| crystal | space group | case | method | remark | result | observed |
|---|---|---|---|---|---|---|
| hexagonal La2O3 | P-3m1 | Fe on La's site, net spin 5 μB at charge 0 and 4 μB at charge -1 | r²SCAN | the carrier changes its orbital on the way; one vibration describes it poorly; the host also self-traps holes; such barriers missed their lab check, and real ones can be far lower | classical capture barrier from the configuration-coordinate curves (hole capture at charge -1) 0.65 eV; Marcus capture barrier (hole capture at charge -1) 0.31 eV | - |
| bromellite (beryllium monoxide) | - | oxygen-site fluorine next to hydrogen at an interstitial site, charge -2, atom: F with 3 Be at 1.46 to 1.75 Å, part of the defect | HSE06 ΔSCF on r2SCAN geometries | such values missed their lab check, which had only other elements | core-level F 1s binding-energy shift (relative to F on O's site at charge +1) -3.98 eV | - |
| vanadium disilicide (VSi2) | No. 180 | helium interstitial migration, in the fastest direction, along [001] | r2SCAN+rVV10 + harmonic transition-state theory on rescaled r2SCAN geometries and vibrations | not checked against measurements; rough, as the barrier is comparable to kT; most of the impurity would be trapped at vacancies, so a measured diffusivity would be lower; reaching this path from the most stable site may cost more | log10 of the diffusivity in m²/s (100 °C) -7.9; log10 of the diffusivity in m²/s (400 °C) -7.3; log10 of the diffusivity in m²/s (800 °C) -7.1; activation energy of diffusion (Arrhenius slope at 400 °C) 0.09 eV; log10 of the diffusion prefactor D0 in m²/s (400 °C) -6.6 | - |
| GaAs (110) face with all top gallium sites singly occupied by OH and all top arsenic sites singly occupied by hydrogen | - | F atom (in F5W; bonded to W; F-W 1.87 Å) of the adsorbed product of the step O-H* + WF6 → O-WF5* + HF, coverage 0.74 per nm² | r2SCAN ΔSCF on r2SCAN+rVV10 geometries | not checked against measurements; the surface is metastable, as it has a lower form; the product may have lower forms | initial-state part of the F 1s shift (relative to F bonded to W in gaseous WF6) -2.08 eV | - |
| titanium diboride (TiB2) | No. 191 | AlB2-type structure | RPBE | - | lattice constant a 3.048 Å; lattice constant c 3.247 Å | a = 3.03 Å |
| reaction N2H4* → 2 NH2* on Ru(0001) precovered with 1.3 chd per nm² | - | 1.59 nm² cell, chd: 1,3-cyclohexadiene | RPBE//rev-vdW-DF2 | not checked against measurements; the search may have missed a lower arrangement of the layer | reaction energy (each species adsorbed separately) -1.66 eV | - |
| the transition state of the gas-phase protolysis MoO2(NH2)Cl + NH3 → MoO2(NH2)2 + HCl | - | singlet path | ωB97X-D3(BJ) | - | H-Cl distance (forming bond) 1.48 Å; H-Cl Mayer bond order (forming bond) 0.64 | - |
| Sc,H-codoped polar orthorhombic Hf0.5Zr0.5O2 (Pca2₁) with Sc on 3.12% of cation sites and H on 1.56% of anion sites | - | stress-free, one quasi-random Zr16Hf15ScO63H cell | r2SCAN+rVV10 | not checked against measurements | Hill bulk modulus 219 GPa; Hill shear modulus 113 GPa | - |
| MoP | P-6m2 | dissolved Be, rich limits set by the pure elements or spontaneous vacancies, ignoring other compounds | PBEsol on r2SCAN geometries | the same calculation in r2SCAN missed its lab check; this route is in doubt | equilibrium activation energy of diffusion by Mo vacancies, from its most stable site (Mo-rich) 8.82 eV; equilibrium activation energy of diffusion by Mo vacancies, from its most stable site (P-rich) 4.63 eV | - |
| amorphous-phase TiO2 | - | one N2 molecule, at one cell's bottleneck, in a ring of 7 Ti and 7 O atoms, centred 1.51 Å from the nearest atom of the undisturbed glass, closest contact N to Ti 2.21 Å | PBE0-D3(BJ) on r2SCAN+rVV10 geometries | not checked against measurements; a learned potential made the glass; bonds of the glass change; a lower path may be missing | barrier to permeation (highest point of the easiest path through the glass, relative to the free gas) 3.75 eV; barrier to diffusion (highest point of the easiest path through the glass, relative to the lowest site) 2.68 eV | - |
| monoclinic hafnium(IV) oxide | - | oxygen-site phosphorus, threefold O site, charge +1, P relaxed off the site, like an interstitial beside a vacancy, no free-carrier scattering, 1e20 defects/cm³, averaged over directions | HSE06 (partly with r2SCAN force constants) + T-matrix and Boltzmann transport | the same calculation in r2SCAN missed its lab check on dopants that give free carriers; the host's anharmonic force constants fit less well than usual | lattice thermal conductivity at 300 K (with only the defect's mass change) 12.9 W/(m K) | - |
| θ-aluminum(III) oxide | - | aluminum-site hafnium next to a vacancy on the aluminum sublattice, charge -1, spin 1/2, on the Al site with 4 O at a mean 1.77 Å and the Al site with 6 O at a mean 1.93 Å, about Cs symmetry, nucleus: O with 4 Al at 1.80 to 2.07 Å, 2.62 Å from the atom with the most spin, mean of 2 alike | HSE06 | - | isotropic ¹⁷O hyperfine coupling a -6.98 MHz; axial ¹⁷O hyperfine coupling b (A∥ = a + 2b) -5.82 MHz; quadrupole coupling eQVzz/h of ¹⁷O -0.97 MHz; field-gradient asymmetry η 0.65; net spin on the atom (in its Voronoi cell) 0.030 electrons; net s spin on the atom (in its PAW sphere) 0.001 electrons | - |
| rutile tin(IV) oxide | No. 136 | tin-site palladium, charge -1, spin 1/2, about C2h symmetry | r2SCAN on HSE06 geometries | - | net spin on all the O atoms 0.34 electrons; net spin on all the Pd atoms 0.64 electrons; net spin on all the Sn atoms 0.02 electrons | - |
| a-InGaZnO (In:Ga:Zn = 2:3:1) | - | In atom (with a share of the trapped electrons; neighbours O at 2.11, 2.18 and 2.21 Å; nearest metal Ga at 2.63 Å; 3.56 Å from the defect) at interstitial H (charge -1; as a hydroxyl; nearest metals Zn at 2.3 Å, Zn at 2.4 Å, Ga at 2.5 Å, Ga at 2.6 Å and Zn at 2.7 Å) | r²SCAN | not checked against measurements; a learned potential made the glass; metals trap two of the electrons, and in HSE06 such forms are almost never as stable as charge +1; without the cell's charged background, about 0.2 eV higher per unit of positive charge; with the core hole its sign may differ | initial-state In 1s binding-energy shift (relative to its element's mean in the defect-free film) 0.17 eV; initial-state In 1s binding-energy shift (relative to the same atom without the defect) 0.24 eV | - |
| bare wurtzite ZnO(10-10) | - | reaction NH3 → NH2* + H* (dissociative adsorption), 1.34 nm² cell | RPBE//r2SCAN+rVV10 | r2SCAN+rVV10 missed its lab check on barriers | activation barrier (from the adsorbed state) 0.85 eV; transition-state energy (relative to the separated reactants) -0.09 eV; reverse barrier 0.11 eV | - |
| single P adatom on a clean TiN(111) slab terminated by Ti | - | - | r2SCAN+rVV10 | not checked against measurements; the program warned about an electronic state; the slab's magnetism may be an artefact | adsorption energy from the free atom (negative if bound) -5.843 eV | - |
| the aqueous cleavage of the Hf-N bond of Hf(OH)3-NHHf(OH)3 (a cluster model of the oxidised surface of a nitride of Hf) by HF2⁻ | - | 3 further explicit waters, etchant at 1 mol/L, a path on which the metal first binds the new group | PBE0-D3(BJ)/SMD//B3LYP-D4 | this method missed its lab check; no saddle was found, so a constrained structure stands in for it; includes the metal's uptake of water; the metal may hold too few waters; forms with a further bridge, which can be much lower, were left out | Gibbs energy of the third transition state relative to the separated reactants (Hf-N breaks, 25 °C) -150.0 kJ/mol | - |
| β-Si3N4(0001) with 6.0 NH2 and 6.0 NH per nm² | - | etch step (*N)SiF3 + H2S(g) → *NH + SiF3(SH)(g) (H2S breaking the last Si-N back bond; once the site has reacted with 2 HF; the site also has a dative bond), 1.50 nm² cell | rev-vdW-DF2//r2SCAN+rVV10 | not checked against measurements; the reference surface relaxed to a lower form | adsorption energy before reaction (negative if bound) -0.33 eV | - |
| non-crystalline InGaZnO4 with an adsorbate-free surface | - | reaction ZrCl4 → ZrCl3* + Cl* (dissociative adsorption), 1.16 nm² cell | r2SCAN+rVV10 | not checked against measurements; one patch of a glass that a learned potential made | adsorption energy before reaction (negative if bound) -3.79 eV; reaction energy (from the separated reactants to the product) -3.44 eV; reaction energy (from the separated reactants to the product, at the best site found) -3.78 eV | - |
| protonolysis channel of the gas-phase Al(CH3)2Cl + (CH3)3CNH2 reaction leading to Al((CH3)3CNH)(CH3)Cl + CH4 | - | - | transition-state theory with Eckart tunneling on PW6B95-D3(BJ)//ωB97X-D3(BJ) | the same calculation in ωB97M-V missed its lab check on rates | log10 of the rate constant in cm³ molecule⁻¹ s⁻¹ (100 °C, high-pressure limit) -17.1; log10 of the rate constant in cm³ molecule⁻¹ s⁻¹ (200 °C, high-pressure limit) -16.8; log10 of the rate constant in cm³ molecule⁻¹ s⁻¹ (300 °C, high-pressure limit) -16.6; log10 of the rate constant in cm³ molecule⁻¹ s⁻¹ (400 °C, high-pressure limit) -16.4 | - |
| (0001) surface of LaF3 | - | reaction La(OH)* + F* + H2O(g) → La(OH)2* + HF(g) at a top La atom (originally bonded to 9 F), 1.33 nm² cell | RPBE//r2SCAN+rVV10 | not checked against measurements | reaction energy of the ligand's uptake 0.67 eV | - |
| zirconium trialuminide (Al3Zr) | No. 139 | D023 structure | r²SCAN | not checked against measurements | bulk ballistic conductance per area at 300 K (along [1-1-1]) 0.313 ×10¹⁵ S/m² | - |
| amorphous In-Ga-Zn oxide (In:Ga:Zn = 2:1:3) | - | Ga atom (with a share of the trapped electrons; neighbours O at 1.84, 1.87 and 1.90 Å; nearest metal Zn at 2.45 Å; 2.87 Å from the defect) at an O vacancy holding one H (charge -1; as H on metal; the missing O was bonded to 2 In and 2 Zn; nearest metals In at 2.2 Å, In at 2.3 Å, Zn at 2.4 Å, Ga at 2.9 Å and Zn at 3.0 Å) | LAK ΔSCF on r2SCAN geometries | not checked against measurements; a learned potential made the glass; it may ionize in a larger cell; metals trap two of the electrons, and in HSE06 such forms are almost never as stable as charge +1; without the cell's charged background, about 0.2 eV higher per unit of positive charge | core-level Ga 2p binding-energy shift (relative to its element's mean in the defect-free film) -0.99 eV | - |
| H-passivated Ge(110) slab, one H per top Ge atom, with 8.8 H per square nanometre adsorbed on it | - | reaction 1/2 H2(g) → H(surface), 1.36 nm² cell | r2SCAN+rVV10 | this method missed its lab check on metals; a rebuilt layer, which a real surface needn't reach | mean reaction energy (from zero up to this coverage) 0.20 eV | - |